Simulation summary

Crystal  System  Theory  Remark  IM2 electronic energy vs. isolated reactants (non-water ligand added to metal, target bond unbroken) [kJ/mol]  E_elec(PC) rel. to isolated reactants [kJ/mol]
Sn-O bond cleavage of the Sn(CH₃)(OH)₂-OSn(OH)₂CH₃ cluster for a tin-oxo resist, by H₂PO₄⁻ anion in aqueous solution  pathway with the entering group first bound to the metal, at 1 M etchant with 3 more explicit waters  ωB97M-V/SMD//B3LYP-D4  this method missed its lab check; includes the metal's uptake of water; the metal may hold too few waters; forms with a further bridge, which can be much lower, were left out  -117.8  -100.8